DFT results

crystal, system, method, remark, result
amorphous InGaZnO_x (In/Ga/Zn molar ratio 1/3/2), "O atom (of a hydroxyl; neighbours Ga at 1.87 Å (which has 4 O), In at 2.20 Å (5 O); H at 0.975 Å; 0.97 Å from the defect) at interstitial H (charge +1; as a hydroxyl; nearest metals Ga at 2.4 Å, In at 2.6 Å, Ga at 2.7 Å, Zn at 2.9 Å and Ga at 3.2 Å), 1 eV broadening, energy scale calibrated to ZnO's measured peak", LAK with a full core hole on r²SCAN geometries, not checked against measurements; a learned potential made the glass, oxygen K-edge photoabsorption cross section at peak 1 of 3 1.51 Mb; O K-edge absorption cross section at the 2nd of 3 peaks 0.68 Mb; O K-edge absorption cross section at the 3rd of 3 peaks 0.45 Mb
Ga-Zn-O in the amorphous phase (Ga:Zn at. ratio 5:1), "O atom (neighbours Ga at 1.90 Å (which has 4 O), Ga at 1.95 Å (5 O), Ga at 2.01 Å (5 O), Zn at 2.03 Å (5 O)), defect-free, quenched sample 1, 1 eV broadening, energy scale calibrated to ZnO's measured peak", r²SCAN with a full core hole, not checked against measurements; a learned potential made the glass, oxygen K-edge photoabsorption cross section at peak 1 of 3 1.55 Mb; O K-edge absorption cross section at the 2nd of 3 peaks 1.03 Mb; O K-edge absorption cross section at the 3rd of 3 peaks 0.67 Mb
In-Zn-O in the amorphous phase (In:Zn at. ratio 5:1), "O atom (neighbours Zn at 2.03 Å (which has 4 O), In at 2.15 Å (6 O), In at 2.15 Å (6 O), In at 2.39 Å (6 O)), defect-free, quenched sample 4, 1 eV broadening, energy scale calibrated to ZnO's measured peak", r²SCAN with half a core hole, not checked against measurements; a learned potential made the glass, oxygen K-edge photoabsorption cross section at peak 1 of 3 0.94 Mb; O K-edge absorption cross section at the 2nd of 3 peaks 1.05 Mb; O K-edge absorption cross section at the 3rd of 3 peaks 0.94 Mb
In-Zn-O in the amorphous phase (In:Zn at. ratio 1:1), "O atom (neighbours Zn at 1.92 Å (which has 4 O), Zn at 2.00 Å (5 O), In at 2.09 Å (5 O), Zn at 2.16 Å (6 O)), defect-free, quenched sample 6, 1 eV broadening, energy scale calibrated to ZnO's measured peak", LAK with a full core hole on r²SCAN geometries, not checked against measurements; a learned potential made the glass, oxygen K-edge photoabsorption cross section at peak 1 of 2 1.03 Mb; O K-edge absorption cross section at the 2nd of 2 peaks 0.90 Mb
amorphous In-Zn oxide (In:Zn = 1:2), "O atom (neighbours Zn at 1.93 Å (which has 4 O), Zn at 1.98 Å (4 O), Zn at 2.05 Å (4 O), In at 2.23 Å (6 O)), defect-free, quenched sample 4, 1 eV broadening, energy scale calibrated to ZnO's measured peak", r²SCAN with half a core hole, not checked against measurements; a learned potential made the glass, oxygen K-edge photoabsorption cross section at peak 1 of 2 1.17 Mb; O K-edge absorption cross section at the 2nd of 2 peaks 0.57 Mb
Ga-Zn-O in the amorphous phase (Ga:Zn at. ratio 1:2), "O atom (neighbours Ga at 1.82 Å (which has 4 O), Zn at 1.92 Å (4 O), Zn at 1.94 Å (4 O)), defect-free, quenched sample 3, 1 eV broadening, energy scale calibrated to ZnO's measured peak", r²SCAN with half a core hole, not checked against measurements; a learned potential made the glass, oxygen K-shell absorption cross-section σ at the spectrum's only peak 1.28 Mb
amorphous InGaZnO_x (In/Ga/Zn molar ratio 1/3/6), "O atom (neighbours Ga at 1.96 Å (which has 4 O), Ga at 1.98 Å (4 O), Zn at 1.98 Å (4 O), Zn at 2.24 Å (4 O); 2.81 Å from the defect) at an O vacancy (charge +2; the missing O was bonded to 2 Ga and 2 Zn; nearest metals Zn at 2.1 Å, Ga at 2.5 Å, Zn at 2.5 Å, Ga at 3.3 Å and Ga at 3.3 Å), 1 eV broadening, energy scale calibrated to ZnO's measured peak", LAK with a full core hole on r²SCAN geometries, not checked against measurements; a learned potential made the glass; includes a lasting rearrangement of the glass, oxygen K-edge photoabsorption cross section at peak 1 of 3 1.12 Mb; O K-edge absorption cross section at the 2nd of 3 peaks 1.00 Mb; O K-edge absorption cross section at the 3rd of 3 peaks 0.46 Mb
In-Ga-O in the amorphous phase (In:Ga at. ratio 1:2), "O atom (neighbours Ga at 1.88 Å (which has 5 O), In at 2.06 Å (6 O), In at 2.17 Å (6 O); 3.12 Å from the defect) at an O vacancy (charge 0; the missing O was bonded to 3 Ga; nearest metals Ga at 1.5 Å, Ga at 1.5 Å, Ga at 2.4 Å, Ga at 3.0 Å and Ga at 3.0 Å), 1 eV broadening, energy scale calibrated to ZnO's measured peak", r²SCAN with half a core hole, not checked against measurements; a learned potential made the glass, oxygen K-edge photoabsorption cross section at peak 1 of 5 0.87 Mb; O K-edge absorption cross section at the 2nd of 5 peaks 0.98 Mb; O K-edge absorption cross section at the 3rd of 5 peaks 0.90 Mb; O K-edge XAS intensity at the top of peak 4 of 5 (as a cross section) 0.71 Mb; O K-edge XAS intensity at the top of peak 5 of 5 (as a cross section) 0.59 Mb
amorphous Ga-Zn oxide (Ga:Zn = 1:5), "O atom (neighbours Zn at 1.84 Å (which has 3 O), Zn at 1.89 Å (4 O), Zn at 1.94 Å (4 O); 2.89 Å from the defect) at an O vacancy (charge 0; the missing O was bonded to 1 Ga and 2 Zn; nearest metals Ga at 1.6 Å, Zn at 1.7 Å, Zn at 2.4 Å, Zn at 2.8 Å and Zn at 2.8 Å), 1 eV broadening, energy scale calibrated to ZnO's measured peak", LAK with a full core hole on r²SCAN geometries, not checked against measurements; a learned potential made the glass, oxygen K-edge photoabsorption cross section at peak 1 of 2 0.73 Mb; O K-edge absorption cross section at the 2nd of 2 peaks 0.88 Mb
amorphous InGaZnO_x (In/Ga/Zn molar ratio 3/2/1), "O atom (neighbours Ga at 1.82 Å (which has 4 O), Zn at 1.97 Å (5 O), In at 2.13 Å (6 O)), defect-free, quenched sample 2, 1 eV broadening, energy scale calibrated to ZnO's measured peak", LAK with a full core hole on r²SCAN geometries, not checked against measurements; a learned potential made the glass, oxygen K-edge photoabsorption cross section at peak 1 of 2 0.96 Mb; O K-edge absorption cross section at the 2nd of 2 peaks 1.04 Mb
Ga-Zn-O in the amorphous phase (Ga:Zn at. ratio 1:1), "O atom (neighbours Ga at 1.86 Å (which has 4 O), Ga at 1.87 Å (4 O), Zn at 1.99 Å (4 O)), defect-free, quenched sample 8, rearranged to a lower form, 1 eV broadening, energy scale calibrated to ZnO's measured peak", r²SCAN with half a core hole, not checked against measurements; a learned potential made the glass, oxygen K-edge photoabsorption cross section at peak 1 of 3 0.98 Mb; O K-edge absorption cross section at the 2nd of 3 peaks 1.32 Mb; O K-edge absorption cross section at the 3rd of 3 peaks 0.55 Mb
am-In2O3, "O atom (neighbours In at 2.11 Å (which has 6 O), In at 2.11 Å (6 O), In at 2.27 Å (6 O), In at 2.64 Å (6 O)), defect-free, quenched sample 5, 1 eV broadening, energy scale calibrated to ZnO's measured peak", r²SCAN with a full core hole, not checked against measurements; a learned potential made the glass, oxygen K-edge photoabsorption cross section at peak 1 of 4 1.20 Mb; O K-edge absorption cross section at the 2nd of 4 peaks 0.58 Mb; O K-edge absorption cross section at the 3rd of 4 peaks 0.74 Mb; O K-edge XAS intensity at the top of peak 4 of 4 (as a cross section) 0.32 Mb